DFT results

With HSE06, we obtain for substitutional Re in diamond cubic silicon (space group Fd-3m) (charge 0, spin 1/2, about D2d symmetry, nucleus: Si with 4 Si at 2.35 to 2.36 Å, 4.51 Å from the atom with the most spin, mean of 8 alike) (remark: a mean over unlike nuclei or directions; the isotropic part lacks core polarization) an isotropic ²⁹Si hyperfine coupling a of 1.03 MHz and an axial ²⁹Si hyperfine coupling b (A∥ = a + 2b) of -0.20 MHz.